Formula  Symmetry  Case  experiment  Method  Remark  Result
trigonal C2PbTi  P3m1  on the lattice of GePbC2  -  r2SCAN+rVV10  -  mean distance to the nearest neighbour 1.991 Å; mean distance from the Ti site to its first shell of neighbours 1.998 Å
C20H8I2Mn2O8S2  P-1  -  -  DD-RSH-CAM+SOC  -  theoretical band gap 4.4 eV
tetragonal AgIn5  P4/mmm  -  -  DFT (PBEsol)  -  density of states within about 0.2 eV of the Fermi level 0.415 states/eV per atom
triclinic C22H2F10O2S3  P-1  -  -  HISS  -  theoretical smallest direct gap 2.753 eV
rhombohedral IrKSe2  R-3m  -  -  DFT (PBEsol)  -  volume 22 Å³/atom
C3H3IN2O3  P21/m  at 1.5 GPa  -  r2SCAN+D3(BJ)  -  volume 12 Å³/atom
IrAg6  I4/mmm  -  -  HISS  -  theoretical band gap 0.0 eV
tetragonal Au2Hg2La  I4/mmm  -  -  DFT (PBEsol)  -  density of states within about 0.2 eV of the Fermi level 0.488 states/eV per atom
hexagonal AlFe6Ge  P-6m2  no spin  -  r2SCAN meta-GGA  -  density of states within about 0.2 eV of the Fermi level 2.382 states/eV per atom; energy relative to the ferromagnetic start 852.9 meV per Fe atom
monoclinic C6H10F6N2Si  P2/c  at 4 GPa  -  HSE06+D3  -  mean electron effective mass 1.69 m_e
tetragonal strontium nickel tungstate  -  -1% uniaxial strain along [001]  -  DFT (PBEsol)  doubtful  mean electron effective mass 0.71 m_e
tetragonal CrFe3Zr4  P4/mmm  on the lattice of Ti4CrFe3  -  r2SCAN meta-GGA  -  density of states within about 0.2 eV of the Fermi level 0.611 states/eV per atom
tetragonal BaO6SrTaZr  P4/nmm  -  -  r2SCAN+D3(BJ)-ATM  -  density of states within about 0.4 eV of the Fermi level 0.195 states/eV per atom; energy relative to the F-43m order -4.379 meV/atom
Co2B  I4/mcm  spins ferromagnetic  Co2B (I4/mcm): band gap = 0 eV (a metal, no gap)  PBEsol+SOC  -  theoretical band gap 0.0 eV
monoclinic CoFe2Pd3  Cm  -  -  DFT (PBEsol)  -  density 10.42 g/cm³; mean distance to the nearest neighbour 2.509 Å; lattice constant a 11.22 Å; lattice constant b 2.678 Å; lattice constant c 5.348 Å; β of the conventional cell 103.8 °
Pb4Nb2O9  P63/m  -  -  DFT (PBEsol)  -  hole mass (harmonic mean over directions) 1.083 m_e
tetragonal Cu4La4O4SSe3  P4mm  -  -  HSE06 hybrid DFT  -  theoretical smallest direct gap 2.800 eV; hole mass (harmonic mean over directions) 0.641 m_e
hexagonal Co5NiRh4  P-6m2  -  -  BEEF-vdW  -  net magnetic moment 1.1 μB/atom
monoclinic Cu2F4O2Ru  C2/m  -  -  DFT (PBEsol)  -  formation energy -1.2 eV/atom
tetragonal CoInRh2  I4/mmm  -  -  DFT (PBEsol)  -  density of states within about 0.2 eV of the Fermi level 1.414 states/eV per atom; mean Fermi velocity 2.243 10⁵ m/s; spin polarisation near the Fermi level -57.18 %; shear modulus (Hill average) 51.55 GPa; Young's modulus (Hill average) 142.3 GPa; elastic constant C11 228.9 GPa
Fe3GaAl2  P4/mmm  -  -  DFT (PBEsol)  doubtful  net magnetic moment 0.3 μB/atom
trigonal Cu2P2Sn  P-3m1  -  -  HSE06 hybrid DFT  doubtful: it includes the strain energy of another functional's geometry  formation energy 0.0 eV/atom
tetragonal Al5Co2RhRu2  P4/mmm  -  -  HSE06 hybrid DFT  -  volume 12 Å³/atom
Nb2PtAg3  Pmm2  -  -  r2SCAN meta-GGA  -  formation energy 0.0 eV/atom